{"formula": "Mg-Rh-In compound Mg2Rh3In", "sg": "P-3m1, No. 164", "xc": "r²SCAN", "crystal density [g/cm3]": 8.53, "energy above the convex hull of competing phases [meV per atom]": -4, "cohesive energy Ec [eV per atom]": 4.25, "DOS at EF [per eV per atom]": 0.38}
{"formula": "Hg3BeS4", "sg": "I-42m", "xc": "DD-r²SCANH with spin-orbit coupling", "calculated electronic band gap [eV]": 1.47}
{"formula": "arsenolite (arsenious oxide)", "sg": "Fd-3m, No. 227", "case": "I dopant on an O site (I_O)", "xc": "the study of a defect in HSE06 (with r²SCAN+rVV10's lattice and size correction)", "depth of the defect donor level from the conduction band edge (HSE06 hybrid functional) [eV]": 2.58, "acceptor transition level of the defect above the valence band maximum (HSE06) [eV]": 2.92, "deepest defect energy level above the VBM or below the CBM, whichever is closer (DFT-HSE06) [eV]": 2.58}
{"formula": "hafnium zirconium nitride Hf3Zr2N4", "sg": "C2/m, No. 12", "case": "(31-2)-oriented surface", "xc": "RPBE", "ΔE_H (RPBE) [eV]": -0.438}
{"formula": "ZrTa2C3", "sg": "C2/m", "xc": "r²SCAN", "calculated electronic band gap [eV]": 0.00}
{"formula": "Cr23C6-type Fe23B6", "sg": "Fm-3m, No. 225", "xc": "r²SCAN", "maximum atomic magnetic moment μ_max [Bohr magnetons]": 3.08, "μ_0M_s [T]": 2.21, "abs(P(EF)) [%]": 37, "ferromagnetic stabilization energy relative to the lowest competing magnetic order [meV per magnetic atom]": 51, "expt.": "saturation magnetisation = 1.7 T (298 K)"}
{"formula": "silver metagermanate", "sg": "P212121, No. 19", "case": "F in an interstitial position (F_i)", "xc": "the study of a defect in HSE06 (in r²SCAN's lattice)", "acceptor transition level of the defect above the valence band maximum (HSE06) [eV]": 0.44, "deepest defect energy level above the VBM or below the CBM, whichever is closer (DFT-HSE06) [eV]": 0.44}
{"formula": "hafnium gallium tin phosphide Hf36GaSn18P17", "sg": "P-3m1, No. 164", "xc": "r²SCAN", "bulk modulus B [GPa]": 120}